First-principles data

crystal & method & work of separation [J/m²] & shortest distance across [Å] & interface dipole [eV] \\
\hline
orthorhombic BaTiO3 (010)/RuSi (110) & r2SCAN+rVV10 & 1.77 & 1.66 & -1.44 \\